DFT results

Formula  Symmetry  Method  Result
VTi2Na3O6  P-1, No. 2  r²SCAN+U  mean Bader effective charge Q_B of Na 0.86 e; mean Bader effective charge Q_B of Ti 2.14 e; mean Bader effective charge Q_B of V 1.55 e; mean Bader effective charge Q_B of O -1.40 e
Sn3Sb2Te  Fddd, No. 70  r²SCAN+rVV10  mean Bader effective charge Q_B of Sn 0.46 e; mean Bader effective charge Q_B of Sb -0.41 e; mean Bader effective charge Q_B of Te -0.56 e
Hf2CrAl3  R-3m  DFT (r2SCAN)  mean Bader effective charge Q_B of Hf 0.98 e; mean Bader effective charge Q_B of Cr -0.78 e; mean Bader effective charge Q_B of Al -0.39 e
Cu5Pd5Ba2  Pmmm, No. 47  DFT (r2SCAN)  mean Bader effective charge Q_B of Ba 1.24 e; mean Bader effective charge Q_B of Pd -0.47 e; mean Bader effective charge Q_B of Cu -0.02 e